DFT results

non-crystalline InGaZnO4, O atom (bonded to 2 In, 1 Ga and 1 Zn; 2.70 Å from the defect) at an O vacancy holding two H (charge 0; as two H on metals; the missing O was bonded to 1 In, 1 Ga and 1 Zn; nearest metals Ga at 1.8 Å, Zn at 2.2 Å, In at 2.3 Å, Zn at 2.8 Å and Ga at 3.6 Å)
functional: DFT (r2SCAN)
remark: not checked against measurements; a learned potential made the glass; includes a lasting rearrangement of the glass; with the core hole its sign may differ
O 1s binding energy shift in the initial-state approximation, relative to the O mean in the pristine film: 0.07 eV
O 1s binding energy shift in the initial-state approximation, relative to the same atom without the defect: -0.31 eV